formula	system	method	remark	intensity-weighted ⟨ν̃_harm⟩ [cm⁻¹]	harmonic frequency with H replaced by D [cm⁻¹]
α-cristobalite SiO2(101) surface with 4.9 single silanol groups per nm²	band of the umbrella of CH3 bonded to N (mixed with the antisymmetric deformation of CH3 bonded to N; 7 modes per cell) at the reacting site after the step Hf-O-H* + Zr(NMe2)4 → Hf-O-Zr(NMe2)3* + HNMe2 (earlier: HfCl4 binds at O-H and loses Cl as HCl, then H2O replaces the grafted group's Cl with OH, releasing HCl (three times)), cell area 1.6 nm²	r2SCAN+rVV10	such values missed their lab check in r2SCAN+rVV10; the product may have lower forms	1443	1075